Crystal & Case & Functional & Remark & Energy of the most strongly bound state found (relative to the separated reactants) [eV] & Reaction energy (from the most strongly bound state found to the separated products) [eV] \\
\hline
ScF₃(100), fivefold site & ligand transfer F* + HBr → Br* + HF, which hands Br to a top Sc atom (originally bonded to 5 F), surface area of 1.62 nm² per cell & ωB97M-V//r2SCAN+rVV10 & not checked against measurements & -1.43 & 1.34 \\
α-AlF₃ (01-12) surface with one additional AlF₃ unit on it & ligand transfer F* + Zn(CH3)2 → CH3* + ZnF(CH3), which hands CH3 to the added Al atom (originally bonded to 5 F), surface area of 1.92 nm² per cell & rev-vdW-DF2//r2SCAN+rVV10 & not checked against measurements & -1.46 & 2.06 \\